DFT results

crystal; theory; result
Se defect in Al₄₈N₄₈ (+1.3% strain); HSE (32% exact exchange) with Kumagai-Oba charge correction; "depth of E(+/−) 0.328 eV; Franck-Condon ionization energy 1.23 eV"
Al₄₀Ga₆In₂N₄₈ containing carbon as an impurity; our DFT code (r2SCAN, Freysoldt); "depth of E(+/−) 0.924 eV; correlation energy (U) 0.311 eV; Franck-Condon ionization energy 2.22 eV"
Se in Al24Ga24N48; VASP (PBEsol, Makov-Payne); "depth of E(+/−) -0.668 eV; Franck-Condon ionization energy -0.0778 eV"
Sn defect in Al₂₈Ga₁₈In₂N₄₈ (+2% strain); VASP (PBEsol, Makov-Payne); "depth of E(+/−) -0.379 eV; correlation energy (U) 0.842 eV; Franck-Condon ionization energy 0.738 eV"
Al₄₂Ga₆N₄₈ containing sulfur as an impurity; our DFT code (r2SCAN, Freysoldt); "depth of E(+/−) -0.168 eV; correlation energy (U) 0.445 eV"
Si defect in Al₄₃Ga₅N₄₈ (+1.5% strain); our DFT code (r2SCAN, Freysoldt); "depth of E(+/−) -0.340 eV; correlation energy (U) 0.789 eV; Franck-Condon ionization energy 1.05 eV"
Se defect in Al₃₂Ga₁₆N₄₈ (+1.3% strain); VASP (PBEsol, Makov-Payne); "depth of E(+/−) -0.504 eV; correlation energy (U) 1.10 eV; Franck-Condon ionization energy 0.201 eV"
Sn defect in Al₂₆Ga₂₂N₄₈ (+1% strain); HSE (32% exact exchange) with Kumagai-Oba charge correction; "depth of E(+/−) 0.235 eV; correlation energy (U) -0.211 eV"
O in Al12Ga36N48 at +1.5% strain; VASP (PBEsol, Makov-Payne); "depth of E(+/−) -0.790 eV; correlation energy (U) 1.65 eV"
Al₄₅Ga₁B₂N₄₈ containing germanium as an impurity; our DFT code (r2SCAN, Freysoldt); "depth of E(+/−) 0.297 eV; correlation energy (U) -0.244 eV; Franck-Condon ionization energy 2.02 eV"
C in Al38Ga4In6N48; VASP (PBEsol, Makov-Payne); "depth of E(+/−) 0.550 eV; correlation energy (U) 0.857 eV"
Al₄₀Ga₄In₄N₄₈ containing carbon as an impurity; VASP (PBEsol, Makov-Payne); "depth of E(+/−) 0.610 eV; correlation energy (U) 0.665 eV"
Al₃₅Ga₁₀B₃N₄₈ containing tin as an impurity; our DFT code (r2SCAN, Freysoldt); "depth of E(+/−) 0.146 eV; correlation energy (U) 0.237 eV; Franck-Condon ionization energy 1.05 eV"
Sn defect in Al₃₈Ga₈B₂N₄₈ (−1.5% strain); VASP (PBEsol, Makov-Payne); "depth of E(+/−) 0.211 eV; correlation energy (U) -0.0227 eV; Franck-Condon ionization energy 1.45 eV"
Al₃₀Ga₁₆B₂N₄₈ containing tin as an impurity; our DFT code (r2SCAN, Freysoldt); "depth of E(+/−) -0.141 eV; correlation energy (U) 0.385 eV; Franck-Condon ionization energy 1.30 eV"
Sn defect in Al₂₆Ga₂₀B₂N₄₈ (−1% strain); our DFT code (r2SCAN, Freysoldt); "depth of E(+/−) -0.202 eV; correlation energy (U) 0.502 eV"
C defect in Al₁₈Ga₂₈In₂N₄₈ (−2% strain); VASP (PBEsol, Makov-Payne); "depth of E(+/−) -0.400 eV; correlation energy (U) 0.874 eV; Franck-Condon ionization energy 0.924 eV"
Sn defect in Al₃₆Ga₁₂N₄₈ (+2% strain); our DFT code (r2SCAN, Freysoldt); "depth of E(+/−) 0.103 eV; correlation energy (U) -0.0527 eV"
Ge defect in Al₁₅Ga₃₃N₄₈ (+2% strain); VASP (PBEsol, Makov-Payne); "depth of E(+/−) -0.970 eV; correlation energy (U) 2.02 eV"
S defect in Al₄₁Ga₇N₄₈ (−1% strain); VASP (PBEsol, Makov-Payne); "depth of E(+/−) -0.254 eV; Franck-Condon ionization energy 0.804 eV"